Calculated properties

With r²SCAN, we obtain for Si migration by the vacancy mechanism in Ni2Al3 in P-3m1 (on Ni's site, paired with a vacancy of Ni) (remark: not checked against measurements) a solute–vacancy binding energy (positive = attractive) of 0.20 eV. With PBEsol on r2SCAN geometries, we obtain for Ga migration by the vacancy mechanism in NbC in Fm-3m (on C's site, paired with a vacancy of C) (remark: not checked against measurements; the ideal crystal is unstable in this method) a solute–vacancy binding energy (positive = attractive) of -0.02 eV. With optB86b-vdW on r2SCAN geometries, we obtain for Os diffusing by the vacancy mechanism in NTi in Fm-3m (substituting for N, as a complex with a vacant N site) (remark: not checked against measurements) a solute–vacancy binding energy (positive = attractive) of 0.13 eV. Calculations on Fe migration by the vacancy mechanism in ZrB2 in P6/mmm (on Zr's site, paired with a vacancy of Zr) with RPBE on r2SCAN geometries (remark: not checked against measurements; may not be converged with the cell's size) yield a solute–vacancy binding energy (positive = attractive) of 0.03 eV. Calculations on Zr migration by the vacancy mechanism in TaN in P-62m (on Ta's site, paired with a vacancy of Ta) with r²SCAN (remark: not checked against measurements; may not be converged with the cell's size) yield a solute–vacancy binding energy (positive = attractive) of -0.20 eV. Calculations on Cr diffusing by the vacancy mechanism in MoSi2 in I4/mmm (substituting for Mo, as a complex with a vacant Mo site) with PBEsol on r2SCAN geometries (remark: not checked against measurements; may not be converged with the cell's size) yield a solute–vacancy binding energy (positive = attractive) of 0.05 eV. With optB86b-vdW on r2SCAN geometries, we obtain for Bi migration by the vacancy mechanism in TaB2 in P6/mmm (on Ta's site, paired with a vacancy of Ta) (remark: not checked against measurements) a solute–vacancy binding energy (positive = attractive) of 0.34 eV. Calculations on Os diffusing by the vacancy mechanism in CZr in Fm-3m (substituting for C, as a complex with a vacant C site) with optB86b-vdW on r2SCAN geometries (remark: not checked against measurements) yield a solute–vacancy binding energy (positive = attractive) of 0.62 eV. With optB86b-vdW on r2SCAN geometries, we obtain for Be diffusing by the vacancy mechanism in Si2Ti in Fddd (on the Si sublattice, in a pair with one Si vacancy, cell setting with a < b < c) (remark: not checked against measurements) a solute–vacancy binding energy (positive = attractive) of 0.02 eV. Calculations on Pd migration by the vacancy mechanism in RhSi in Pnma (on Si's site, paired with a vacancy of Si, axes b < a < c) with optB86b-vdW on r2SCAN geometries (remark: not checked against measurements) yield a solute–vacancy binding energy (positive = attractive) of 0.37 eV. Calculations on Ir diffusing by the vacancy mechanism in AlSc in Pm-3m (substituting for Al, as a complex with a vacant Al site) with r²SCAN (remark: not checked against measurements) yield a solute–vacancy binding energy (positive = attractive) of 0.33 eV. With PBEsol on r2SCAN geometries, we obtain for Re diffusing by the vacancy mechanism in AlNi in Pm-3m (substituting for Ni, as a complex with a vacant Ni site) (remark: not checked against measurements) a solute–vacancy binding energy (positive = attractive) of 0.07 eV. Calculations on Sc diffusing by the vacancy mechanism in AlOs in Pm-3m (starting from Sc_Os + V_Os, lowest-energy pair with Sc moved to the Al site) with RPBE on r2SCAN geometries (remark: not checked against measurements; the host rearranges differently round the pair and the lone vacancy) yield a solute–vacancy binding energy (positive = attractive) of 0.15 eV. With PBEsol on r2SCAN geometries, we obtain for Pd migration by the vacancy mechanism in WC in P-6m2 (on W's site, paired with a vacancy of W) (remark: not checked against measurements) a solute–vacancy binding energy (positive = attractive) of 0.85 eV. Calculations on Re diffusing by the vacancy mechanism in MoN in Pnma (on the Mo site, paired with a V_Mo, axes b < c < a) with optB86b-vdW on r2SCAN geometries (remark: not checked against measurements; the perfect host can distort, which makes this less sure) yield a solute–vacancy binding energy (positive = attractive) of 0.26 eV. Calculations on Cr diffusing by the vacancy mechanism in CMo in P-6m2 (substituting for Mo, as a complex with a vacant Mo site) with optB86b-vdW on r2SCAN geometries (remark: not checked against measurements) yield a solute–vacancy binding energy (positive = attractive) of 0.06 eV.